* OH/H-terminated Si(100)-(2×1) (one of each per dimer, all OH on the same side of the dimer row), surface Si atom (bonded to H and 2 Si, and to P of the adsorbate; 1.5 Å below the adsorbate-free surface's top heavy atom) beside reacted PCl3 (split into Cl2P (on Si) and Cl (on Si)), 0.85 nm⁻² coverage: HSE06 ΔSCF on r2SCAN+rVV10 geometries (remark: its lab check passed, but had no case like this; the surface is metastable, as it has a lower form; other products may be lower) Si 2p3/2 binding energy (referenced to the vacuum level of the adsorbate-free surface, calibrated to one measured line) 104.18 eV, E$_{B}$(Si 2p3/2) − E$_{B}$(substrate Si 2p3/2) 0.50 eV
* bare β-Si3N4(10-10), surface Si atom (bonded to 3 N, and to F of the adsorbate; 0.4 Å above the adsorbate-free surface's top heavy atom; one of 2 alike) beside reacted WF6 (split into F4W (on N) and 2 × F (on Si)), coverage 0.76 per nm²: r2SCAN ΔSCF on r2SCAN+rVV10 geometries (remark: its lab check passed, but had no case like this; other products may be lower) Si 2p3/2 binding energy (referenced to the vacuum level of the adsorbate-free surface, calibrated to one measured line) 108.44 eV, E$_{B}$(Si 2p3/2) − E$_{B}$(substrate Si 2p3/2) 1.05 eV, initial-state contribution to the Si 2p3/2 core-level shift relative to the substrate peak 0.66 eV, ΔBE_final(Si 2p3/2) vs. substrate peak 0.39 eV